O vacancy in an Mo(110)/monoclinic HfO2(010)/Mo(110) stack, within the monoclinic HfO2 layer, d = 4.1 Å from the electrode's outermost plane, interface 2, 4 Hf neighbours, 9.4×10¹³ cm^-2 | HSE06 (remark: one site in one model; only metastable here; only its sign was checked against measurements) | change in electron barrier height, ΔΦ_B,n (positive = higher EWF): 0.01 eV